Task: estimate the r²SCAN+SOC result for Cu3 Ti2 V1 [P3m1] (remark: doubtful: it includes the strain energy of another functional's geometry).
Answer: formation energy 0.19 eV per atom

Q: What does DFT (PBE) give for Al3 N1 Sb2 [P3m1] (under biaxial strain of -3.6% in the (0001) plane)?
A: The lattice constant a is 3.831 Å, the lattice constant c is 10.32 Å, the density is 4.284 g/cm³, the mean distance to the nearest neighbour is 2.291 Å, the shortest distance from N to its first shell of neighbours is 1.873 Å and the longest distance from N to its first shell of neighbours is 1.873 Å.

Task: estimate the MS2 result for a sheet of CdH2O2.
Answer: electron effective mass 0.44 electron masses

Q: What does DFT-LDA give for HfTi3Si4 [P21/m] (P21/m order with 30% unlike pairs)?
A: The density of states within about 0.4 eV of the Fermi level is 0.374 states/eV per atom and the energy relative to the Pm order is 3.049 meV/atom.

Task: estimate the WC result for Al1 Ga2 N3 [P3m1] (+2.25% [11̄00]/[0001] shear strain).
Answer: hole mass (harmonic mean over directions) 0.447 m_e

Task: estimate the PET-OMAD-S (machine-learned potential) result for N4 Nb1 Ru2 V1 [Cm] (under biaxial strain of -1.2% in the (001) plane).
Answer: volume 9.6 Å³ per atom

Task: estimate the SevenNet-0 (machine-learned potential) result for O3 Sn1 Zn2 [P3m1].
Answer: formation energy -1.27 eV per atom

Q: What does DFT (PBE) give for Ge1 Ni1 Pt1 Si1 [Pm] (under biaxial strain of +1.5% in the (001) plane)?
A: The longest distance from Pt to its first shell of neighbours is 3.004 Å and the strain normal to the (001) plane is -1.555 %.